DFT results

Formula	Symmetry	Functional	Remark	Result
BiAl4Se5	Pmm2	r²SCAN+rVV10	the crystal is unstable	energy to give off solid Se 1.62 eV per Se atom
NaCuHf2Se5	Cmcm	r²SCAN+rVV10	-	energy to give off solid Se 0.93 eV per Se atom; mass that the first step gives off as Se 4.7 %
K2CaY2Se5	R3m	r²SCAN+rVV10	the crystal is unstable	energy to give off solid Se 4.01 eV per Se atom
YInSe2	R-3m	r²SCAN+rVV10	the crystal is unstable	energy to give off solid Se 1.04 eV per Se atom
3R-InSe	-	r²SCAN+rVV10	-	energy to give off solid Se 1.31 eV per Se atom; mass that the first step gives off as Se 40.8 %
RaLaCuSe3	Cmcm	r2SCAN	-	energy to give off solid Se 1.15 eV per Se atom; mass that the first step gives off as Se 5.9 %
RbYSe2	R-3m	r²SCAN+rVV10	-	energy to give off solid Se 4.09 eV per Se atom; mass that the first step gives off as Se 47.5 %
Cs2Re2Se5	R-3c	r²SCAN+rVV10	the crystal is unstable	energy to give off solid Se 0.50 eV per Se atom